First-principles data

| Compound | Symmetry | Case | Method | Remark | Result |
|---|---|---|---|---|---|
| NbZn2Ga | P4/mmm | - | PBEsol | - | electronic DOS in a window of about ±0.2 eV centered on the Fermi energy 0.215 states/eV per atom; Fermi-surface average of v_F 7.307 10⁵ m/s; isotropic shear modulus μ (Hill approximation) 88.64 GPa; polycrystalline Young's modulus (Hill) 220.3 GPa; elastic stiffness constant C11 251.2 GPa; elastic stiffness constant C12 97.37 GPa |
| monoclinic indium aluminum phosphide (In2AlP3) | Cm | - | PBEsol | - | electronic DOS in a window of about ±0.2 eV centered on the Fermi energy 0.355 states/eV per atom |
| cubic ZrRuRhGa intermetallic | F-43m | - | HSE06 | - | electronic DOS in a window of about ±0.2 eV centered on the Fermi energy 0.039 states/eV per atom; isotropic shear modulus μ (Hill approximation) 113.0 GPa; polycrystalline Young's modulus (Hill) 287.8 GPa; elastic stiffness constant C11 361.7 GPa; elastic stiffness constant C12 137.3 GPa; elastic stiffness constant C44 113.5 GPa |
| monoclinic Au4SnSiBi4 | Pm | +1.5% biaxial strain in the (001) plane, other dimensions held | r2SCAN | - | electronic DOS in a window of about ±0.2 eV centered on the Fermi energy 0.354 states/eV per atom; strain energy per atom 4.476 meV/atom; mean in-plane normal stress in the tension-positive convention 1.707 GPa |
| PtAl4Sn | P4/mmm | - | WC | - | electronic DOS in a window of about ±0.2 eV centered on the Fermi energy 0.275 states/eV per atom |
| tetragonal Mo5CuAl2 intermetallic | P-4m2 | - | r2SCAN | - | electronic DOS in a window of about ±0.2 eV centered on the Fermi energy 0.576 states/eV per atom |
| CaAg2Sn3 | P6/mmm | - | HSEsol | - | electronic DOS in a window of about ±0.2 eV centered on the Fermi energy 0.253 states/eV per atom; isotropic shear modulus μ (Hill approximation) 11.44 GPa; polycrystalline Young's modulus (Hill) 32.25 GPa; elastic stiffness constant C11 92.51 GPa; elastic stiffness constant C12 41.59 GPa; elastic stiffness constant C13 36.42 GPa |
| CaAgZnAl2 | Imm2 | on the lattice of SrAgZnAl2 | HSE06 | - | electronic DOS in a window of about ±0.2 eV centered on the Fermi energy 0.361 states/eV per atom |
| tetragonal MgNbGa2 intermetallic | P4/mmm | - | r2SCAN | - | electronic DOS in a window of about ±0.2 eV centered on the Fermi energy 0.450 states/eV per atom; Fermi-surface average of v_F 5.957 10⁵ m/s; unscreened plasma energy averaged over polarisation directions 5.792 eV; Drude plasma frequency for light polarized in the basal plane 5.572 eV; ω_p ∥ c 6.208 eV; orientation-averaged ρλ product 11.00 10⁻¹⁶ Ω m² |
| tetragonal Cu4S3O | I-42m | - | r2SCAN | - | electronic DOS in a window of about ±0.2 eV centered on the Fermi energy 0.421 states/eV per atom |
| orthorhombic NbPt2Cu intermetallic | Pmmm | on the lattice of WPt2Cu | LDA | - | electronic DOS in a window of about ±0.2 eV centered on the Fermi energy 0.536 states/eV per atom; Fermi-surface average of v_F 5.654 10⁵ m/s |
| monoclinic CuAl3 intermetallic | P2_1/m | on the lattice of AgAl3 | HISS | doubtful: the k-mesh, or the interpolation on it, may be too coarse | electronic DOS in a window of about ±0.2 eV centered on the Fermi energy 0.308 states/eV per atom |
| tetragonal Ag2RhCu intermetallic | P4mm | - | r²SCAN+SOC | - | electronic DOS in a window of about ±0.2 eV centered on the Fermi energy 0.725 states/eV per atom; largest local magnetic moment (spin contribution) 0.656 μ_B; maximum absolute site-resolved orbital moment m_orb 0.084 μ_B |
| orthorhombic Ag2CuAl intermetallic | Imm2 | on the lattice of Ag2CuIn | HSE12s | - | electronic DOS in a window of about ±0.2 eV centered on the Fermi energy 0.271 states/eV per atom; Fermi-surface average of v_F 13.04 10⁵ m/s |
| trigonal In3NAs2 | P3m1 | - | r2SCAN | - | electronic DOS in a window of about ±0.2 eV centered on the Fermi energy 0.108 states/eV per atom |
| InAlNSb | R3m | - | PBEsol | - | electronic DOS in a window of about ±0.2 eV centered on the Fermi energy 0.398 states/eV per atom |